First-principles data

formula; symmetry; system; functional; remark; result
BaSrPdAg; Amm2; -; HSE06; -; bulk modulus K 28 GPa
AuMnS2; R-3m; on the lattice of AuCoS2; r2SCAN; doubtful: the cells may be in different spin or electronic states, so their differences needn't come from the stated change; lowest zone-centre optic mode frequency (negative when imaginary) 88.05 1/cm
Ta₃Co₂In₃; P6̄2m; -; MACE-MPA-0 (machine-learned potential); -; "isotropic shear modulus μ (Hill approximation) 60.66 GPa; VRH-averaged elastic modulus E 161.6 GPa; elastic stiffness constant C11 242.5 GPa; elastic stiffness constant C12 130.3 GPa; elastic stiffness constant C13 122.4 GPa; elastic stiffness constant C33 210.6 GPa"
Fe4CoGa; P4/mmm; -; HSE06; -; magnetization M 2.32 μ_B/atom